DFT results

Q: What does PBEsol give for Sr4Hf3O10 (Ruddlesden-Popper) (fully relaxed, space group P21/c, axes of the ideal Ruddlesden-Popper cell with a ≤ b) (remark: not checked against measurements; the Ruddlesden-Popper cell can't hold tilts that may lower it)?
A: The mean bond angle at the anions that join octahedra is 157.7 degrees and the largest deviation of a cell angle from 90° is 0.3 degrees.

Task: estimate the HSE06 on r2SCAN+rVV10 geometries result for HfO2 (Pca2₁) doped with Si at 6.25% of the cation sublattice ((111) layer under equibiaxial strain of 0%, one Hf30Si2O64 special quasi-random cell, domain-wall-free polarization reversal through the tetragonal phase) (remark: not checked against measurements; the tetragonal structure is distorted).
Answer: switching barrier 22.8 meV per formula unit

Q: What does ωB97M-V without VV10//ωB97X-D3(BJ) give for gaseous WCl5(OiPr) (name: pentachloro(isopropoxo)tungsten) (remark: not checked against measurements)?
A: The mean static electronic polarizability is 25.5 Å³.

Task: estimate the rev-vdW-DF2 result for the reaction Rh(Cp)* + O* → Rh(cyclo[CCHCHCHCH])* + OH* on Rh(211).
Answer: C-H distance in the transition state (breaking bond) 1.38 Å, H-O distance in the transition state (forming bond) 1.21 Å, magnitude of the transition state's imaginary frequency (rigid slab) 1310 cm-1, net Bader charge on the adsorbate in the transition state -0.50 e and zero-point correction to the forward barrier -0.12 eV

Q: What does HSE06 ΔSCF on r2SCAN geometries give for a C-for-O substitution (CO) in monoclinic HfO2 [#14] (charge +4, on the O site with 3 Hf at 2.04 to 2.14 Å, atom: C with 2 O at 1.31 to 1.33 Å and 2 Hf at 2.38 to 2.62 Å, part of the defect) (remark: such values missed their lab check)?
A: The core-level C 1s binding-energy shift (relative to interstitial C at charge +4) is -2.59 eV.

Q: What does transition-state theory on HSE06-D3(BJ)//r2SCAN+rVV10 give for MoO2Cl2 adsorbed on a full inhibitor layer of acetylacetone (enol) (bound by Hacac + OH* → C5H7O2* + H2O; 3.0 per nm²) on hydroxylated monoclinic ZrO2(-111) facet bearing 4.5 bridging OH groups per square nanometer (1.33 nm² surface unit cell, gas-phase pressure of 10 Pa) (remark: not checked against measurements; with estimated vibrations)?
A: The log10 of the equilibrium fractional coverage by the intact molecule, ignoring reactions (400 °C) is -8.3.

Task: estimate the r2SCAN result for an O atom (bonded to 3 In and 1 Ga; 3.50 Å from the defect) at interstitial H (charge -1; as a hydroxyl; nearest metals Ga at 2.5 Å, Zn at 2.5 Å, In at 2.6 Å, In at 2.6 Å and Zn at 3.3 Å) in InGaZnO4 quenched into the amorphous state at 3 K ps⁻¹ (remark: not checked against measurements; a learned potential made the glass; it may ionize in a larger cell; metals trap two of the electrons, and in HSE06 such forms are almost never as stable as charge +1; without the cell's charged background, about 0.2 eV higher per unit of positive charge; with the core hole its sign may differ).
Answer: initial-state O 1s binding-energy shift (relative to its element's mean in the defect-free film) 0.28 eV and initial-state O 1s binding-energy shift (relative to the same atom without the defect) -0.01 eV

Task: estimate the transition-state theory on rev-vdW-DF2//r2SCAN+rVV10 result for the reaction AlMe3 → AlMe2* + Me* (AlMe3 = trimethylaluminium) at a full inhibitor layer of (dimethylamino)trimethylsilane (bound by SiMe3(NMe2) + H* → SiC3H9* + C2H7N; 2.7 per nm²), less one molecule per cell, on a-Al2O3 slab with 7.2 surface OH per nm² (1.11 nm² surface unit cell, gas-phase pressure of 10 Pa) (remark: not checked against measurements; from a constrained structure, not a true saddle; one patch of a glass that a learned potential made; the slab has a lower form; with estimated vibrations).
Answer: log10 of the rate constant of the reaction from the adsorbed state in s⁻¹ (250 °C) -7.8

Task: estimate the rev-vdW-DF2 result for the reaction cyclo[CH(SiCl)CHCHCHCH]* → cyclo[CH(Si)CHCHCHCH]* + Cl* on Si-terminated NiSi2(111).
Answer: Cl-Si distance in the transition state (breaking bond) 2.63 Å, magnitude of the transition state's imaginary frequency (rigid slab) 162 cm-1, net Bader charge on the adsorbate in the transition state -1.25 e and zero-point correction to the forward barrier -0.03 eV

Q: What does rev-vdW-DF2 give for SiCl2CH2CHCH2 adsorbed on Ni/Si-terminated NiSi(111)?
A: The net Bader charge on the adsorbate is -1.16 e, the work function change on adsorption (one adsorbate per 1.16 nm²) is 0.07 eV and the highest harmonic wavenumber of the adsorbate is 2976 cm-1.

Task: estimate the HSE06 result for a Ni-for-In substitution (NiIn) in c-In2O3 (In site in a shell of 6 O, mean radius 2.18 Å, charge states +1 and 0 with net moments of 0 μB and 1 μB respectively).
Answer: transition level above valence band (+1/0) 1.06 eV and transition level below conduction band (+1/0) 1.55 eV

Task: estimate the r2SCAN on r2SCAN+rVV10 geometries result for an O atom (in C5O5W; bonded to C; one of 3 alike) of the adsorbed product of the step W(CO)6 → W(CO)5* + CO* on bare W(110) (coverage 0.88 per nm²) (remark: the product may have lower forms).
Answer: Bader charge of O (ground state) -1.13 e, Bader charge of O (with the core hole, counting its charge) -0.73 e, adsorbate's gain of Bader electrons with the core hole (which overstates the charge transfer) 0.93 and range of the initial-state O 1s shifts over the like atoms (highest less lowest) 0.21 eV

Q: What does r2SCAN+rVV10 give for tetrakis(dimethylamido)hafnium adsorbed on Mo(110), with half a layer of O in threefold hollows (2×1) (1.12 nm² cell) (remark: the adsorbed molecule has a nearly broken bond)?
A: The shortest distance from the molecule's Hf to the surface's O is 2.19 Å, the shortest distance from the molecule's N to the surface's Mo is 2.30 Å, the elongation of the molecule's most stretched Hf-N bond on adsorption is 20 % and the net Bader charge of the adsorbed molecule is 0.29 e.

Task: estimate the r2SCAN+rVV10 result for the reaction OH(surface) + 1/2 F2(g) → F(surface) + 1/2 O2(g) + 1/2 H2(g) on β-Si3N4(0001) with surface densities of 6.0 nm⁻² OH and 6.0 nm⁻² NH, following replacement of 0.7 nm⁻² OH with F (periodic surface cell, 1.50 nm² in area) (remark: not checked against measurements; the starting surface has a lower form).
Answer: mean reaction energy (from zero up to this coverage) -0.68 eV

Task: estimate the rev-vdW-DF2 result for *CH3C(CH)O → *CH3CCH + *O on the Al/Co-terminated CoAl(110) facet (remark: not checked against measurements).
Answer: reaction energy (each species adsorbed separately) -1.07 eV

Task: estimate the r2SCAN + harmonic transition-state theory result for an O vacancy near the interface of amorphous Al2O3 on β-Ga2O3(-201) (5.0 Å into the amorphous Al2O3 from interface 1, total charge +1, reaction: H in the O vacancy → the vacancy + H on a nearby anion) (remark: one path at one site in one model; only H's modes are counted; no tunnelling; not checked against measurements).
Answer: kinetic isotope effect on the reverse rate, hydrogen over deuterium (at 125 °C) 3.9 and kinetic isotope effect on the reverse rate, hydrogen over deuterium (at 400 °C) 2.4